At the r²SCAN level, orthorhombic Al4PdRhSr2 [Amm2] shows an average atomic basin volume of strontium from Bader analysis of 20.6 Å3, an average atomic basin volume of rhodium from Bader analysis of 36.7 Å3, an average atomic basin volume of palladium from Bader analysis of 34.3 Å3 and an average atomic basin volume of aluminum from Bader analysis of 16.6 Å3.
At the r²SCAN level, Y3Ag4Sn4 [Immm] shows an average atomic basin volume of yttrium from Bader analysis of 17.6 Å3, an average atomic basin volume of silver from Bader analysis of 21.8 Å3 and an average atomic basin volume of tin from Bader analysis of 28.8 Å3.
According to r²SCAN, SrNiIn4 [Cmcm] has an average atomic basin volume of strontium from Bader analysis of 19.6 Å3, an average atomic basin volume of nickel from Bader analysis of 17.3 Å3 and an average atomic basin volume of indium from Bader analysis of 26.0 Å3.
At the r²SCAN level, orthorhombic BaGaPd [Pbcm] shows an average atomic basin volume of barium from Bader analysis of 28.4 Å3, an average atomic basin volume of palladium from Bader analysis of 24.8 Å3 and an average atomic basin volume of gallium from Bader analysis of 21.1 Å3.
According to r²SCAN, tetragonal RuSnZr [P4/nmm] has an average atomic basin volume of zirconium from Bader analysis of 15.7 Å3, an average atomic basin volume of ruthenium from Bader analysis of 19.1 Å3 and an average atomic basin volume of tin from Bader analysis of 26.4 Å3.
According to r2SCAN+rVV10, triclinic AlCl4Hg [P-1] has an average atomic basin volume of mercury from Bader analysis of 25.8 Å3, an average atomic basin volume of aluminum from Bader analysis of 4.5 Å3 and an average atomic basin volume of chlorine from Bader analysis of 31.9 Å3.
According to r2SCAN+rVV10, monoclinic Ba2GeSe2Te2 [P2_1/m] has an average atomic basin volume of barium from Bader analysis of 28.1 Å3, an average atomic basin volume of germanium from Bader analysis of 16.9 Å3, an average atomic basin volume of tellurium from Bader analysis of 47.6 Å3 and an average atomic basin volume of selenium from Bader analysis of 34.0 Å3.
According to r²SCAN, URu2Si2 [I4/mmm] has an average atomic basin volume of uranium from Bader analysis of 19.9 Å3, an average atomic basin volume of ruthenium from Bader analysis of 18.2 Å3 and an average atomic basin volume of silicon from Bader analysis of 13.3 Å3.
According to r²SCAN, Mn2FeC [P21/c] has an average atomic basin volume of manganese from Bader analysis of 10.3 Å3, an average atomic basin volume of iron from Bader analysis of 11.1 Å3 and an average atomic basin volume of carbon from Bader analysis of 9.5 Å3.
According to r2SCAN+rVV10, In4Se3S [P63mc] has an average atomic basin volume of indium from Bader analysis of 24.1 Å3, an average atomic basin volume of selenium from Bader analysis of 33.9 Å3 and an average atomic basin volume of sulfur from Bader analysis of 31.4 Å3.
According to r2SCAN+U, Rb2MnCl2F4 [I4/mmm] has an average atomic basin volume of rubidium from Bader analysis of 26.4 Å3, an average atomic basin volume of manganese from Bader analysis of 6.8 Å3, an average atomic basin volume of chlorine from Bader analysis of 29.0 Å3 and an average atomic basin volume of fluorine from Bader analysis of 15.6 Å3.
At the r²SCAN level, tetragonal Ag2Ba2F2SSe [P4mm] shows an average atomic basin volume of silver from Bader analysis of 19.6 Å3, an average atomic basin volume of barium from Bader analysis of 24.5 Å3, an average atomic basin volume of selenium from Bader analysis of 29.9 Å3, an average atomic basin volume of sulfur from Bader analysis of 26.7 Å3 and an average atomic basin volume of fluorine from Bader analysis of 14.8 Å3.
According to r²SCAN, monoclinic FeRh3Ru [P2_1/m] has an average atomic basin volume of iron from Bader analysis of 10.0 Å3, an average atomic basin volume of ruthenium from Bader analysis of 14.0 Å3 and an average atomic basin volume of rhodium from Bader analysis of 14.4 Å3.
According to r²SCAN, V2Mo2Al [C2/m] has an average atomic basin volume of vanadium from Bader analysis of 12.3 Å3, an average atomic basin volume of molybdenum from Bader analysis of 17.5 Å3 and an average atomic basin volume of aluminum from Bader analysis of 13.4 Å3.
At the r²SCAN level, NbW6Mo [Cmmm] shows an average atomic basin volume of niobium from Bader analysis of 13.3 Å3, an average atomic basin volume of tungsten from Bader analysis of 16.7 Å3 and an average atomic basin volume of molybdenum from Bader analysis of 15.1 Å3.
At the r2SCAN+rVV10 level, (N2H6)Cl2 [Pa-3] shows an average atomic basin volume of nitrogen from Bader analysis of 12.4 Å3, an average atomic basin volume of hydrogen from Bader analysis of 2.4 Å3 and an average atomic basin volume of chlorine from Bader analysis of 34.6 Å3.